First-principles data

1. ordered In0.25Ga0.75 (space group I4/mmm, no. 139), (100) surface, 4.1 Å film: HISS calculated band-gap energy 0.00 eV